Simulation summary

3C-GaP, Cd_{Ga}–O_{P} complex, charge -1, spin 1/2, about C3v symmetry by r2SCAN on HSE06 geometries (remark: this charge is never the stable one; probably depends on the cell's size) => total spin population on the Cd atoms 0.05 electrons, total spin population on the Ga atoms 0.49 electrons, total spin population on the O atoms 0.08 electrons, total spin population on the P atoms 0.37 electrons